DFT results

When tricarbonyl(trimethylenemethane)ruthenium adsorbed on a full inhibitor layer of benzotriazole (bound by benzotriazole + OH* → C6H4N3* + H2O; 2.1 per nm²) on amorphous SiO2 with 4.1 OH per nm² (1.45 nm² cell) is calculated with r²SCAN+rVV10 (remark: not checked against measurements; one patch of a glass that a learned potential made; the slab has a lower form), the energy of molecular adsorption, with negative values meaning bound is -0.79 eV.
We ran r²SCAN+rVV10 on MoOCl4 adsorbed on a full inhibitor layer of trimethoxy(propyl)silane (bound by Si(nPr)(OMe)3 → SiC5H13O2* + CH2O* + ½ H2; 2.0 per nm²) on bare Mo(110) surface (1.54 nm² cell) (remark: not checked against measurements) and found that its energy of molecular adsorption, with negative values meaning bound is -4.06 eV.